First-principles data

Calculations on Mn2Ag2AsS6 [C2/m] (spins alternating (100) planes) with hybrid DFT (HSE06) (remark: doubtful: the run may have ended in a false, metastable or unconverged electronic or spin state) yield a max. atomic spin moment ms of 2.464 μ_B.